Simulation summary

Crystal & Symmetry & Functional & Remark & Energy of mixing ΔE$_{mix}$ (reference states: ZrMoSi and ZrWSi, both in space group I4/mmm) [meV atom⁻¹] \\
\hline
zirconium molybdenum tungsten silicide (Zr$_4$MoW$_3$Si$_4$) & C2/m & DFT-PBEsol & doubtful: the cell and its end members may not have kept one structure & -0.207 \\